Calculated properties

formula  case  functional  remark  result
Mn diffusion along the Σ17 (410)[001] symmetric tilt grain boundary in fcc Cu  -  r2SCAN  this method missed its lab check  diffusion barrier of the Mn_CuV_Cu pair along [001] 1.01 eV; diffusion barrier of the Mn_CuV_Cu pair along [1-40] 1.58 eV
Mn diffusion along the coincidence interface of Cu(111) with C-terminated 3C-SiC(-1-1-1)  13:9 lattice match, 13.9° rotation, strains of -1.4% and -1.4% in SiC  PBEsol  the same calculation in r2SCAN missed its lab check; an idealized interface  diffusion barrier of the Mn_CuV_Cu pair along [-101] 0.96 eV; diffusion barrier of the Mn_CuV_Cu pair along [1-21] 0.96 eV